Simulation summary

Calculations on orthorhombic sodium cadmium vanadium oxide (NaCdVO4) (No. 63) with DFT (r2SCAN) yield a density of 4.44 g/cm³, an energy above competing phases of -35 meV/atom and a cohesive energy of 4.80 eV/atom. With hybrid DFT (HSE06), we obtain for CsLiThTe3 (Cmcm) a calculated least direct gap of 2.41 eV. Calculations on LiPdF2 (P63/mmc) with DFT (r2SCAN) (remark: the magnetic order is undecided) yield a largest atomic moment of 0.08 μB, a magnetisation of 0.00 T, a size of the spin polarisation at Fermi level of 0.0 % and a lead of parallel spins over the best other order of -1 meV per magnetic atom. Calculations on tetragonal potassium sodium aluminum germanide (KNaAl4Ge2) (No. 129) with DFT (r2SCAN) yield a net moment of 0.00 μB/atom.